Calculated properties

Ta2Pd intermetallic [I4/mcm]
functional: EAM (force field)
V/N: 18.0 Å^3/atom

scandium silver chromium oxide ScAgCr2O8 [I-4m2]
functional: HSE06
calculated E_gap: 2.02 eV

rubidium strontium tin sulfide Rb2SrSn2S4 [C2/m]
functional: HSE06
calculated E_gap: 1.35 eV

magnesium cadmium mercury selenide MgCdHg2Se4 [P3m1], biaxial ε∥ = -1%, (0001) plane
functional: HSE06
calculated E_gap: 0.57 eV

calcium zinc oxide CaZn5O6 [P3m1]
functional: r2SCAN
me*: 0.24 m_0

Cs2KSnOF5 [I4mm]
functional: r2SCAN
me*: 0.56 m_0

Sr2MnZnO2SeS [P3m1]
functional: vdW-DF-cx
net spin moment: 0.62 μB per atom

strontium vanadium antimonide SrVSb2 [R-3m]
functional: PBEsol
net spin moment: 0.36 μB per atom

zirconium titanium selenide ZrTi3Se12 [Cm], -1% [100] uniaxial strain
functional: HSE06+D3
V/N: 22.1 Å^3/atom

niobium molybdenum carbide NbMoC2 [P-6]
functional: OFR2
remark: doubtful: the average over energy may be far from the value at the Fermi level itself, and can even change the other way
DOS near EF (about ±0.4 eV): 0.579 states/eV per atom

MgZrPd2 intermetallic [P4/mmm]
functional: RPA@r2SCAN
formation enthalpy: -0.67 eV per atom

Sn4Se3Te5, isolated sheet
functional: PBEsol
DOS near EF (about ±0.2 eV): 0.395 states/eV per atom

manganese iridium rhodium selenide Mn3IrRhSe8 [Cm], at 4 GPa
functional: HSEsol
remark: not the ground state
calculated E_gap: 0.00 eV

Ca2Co2SiN [Immm], -1.5% equibiaxial strain in (010), other strain components zero
functional: MACE-MPA-0 (machine-learned potential)
E_strained − E_unstrained: 3.823 meV per atom
average in-plane normal stress (+ tensile, − compressive): -2.590 GPa

HfTiIr4Zn2 intermetallic [I-4m2], biaxial ε∥ = +0.8%, (001) plane
functional: GAM
DOS near EF (about ±0.4 eV): 0.371 states/eV per atom

RhSbSe4 [C2/m]
functional: r2SCAN+rVV10
remark: doubtful: it includes the strain energy of another functional's geometry
formation enthalpy: -0.38 eV per atom